Simulation summary

According to r2SCAN+rVV10, the band of the symmetric Mo-Cl stretch of Cl bonded to Mo (one mode per cell) at the reacting site before the step O-MoCl4* + AlMe3 → O-MoMeCl3* + AlMe2Cl (earlier: MoCl5 binds at O-H and loses Cl as HCl) on alpha-cristobalite SiO2 (101) surface carrying 4.9 × 10¹⁴ single silanols/cm² (cell covering 1.6 square nanometres) has a mean length of the stretching bonds of 2.255 Å and a Cartesian force constant between the bond's two atoms (along the bond) of 13.9 eV/Å².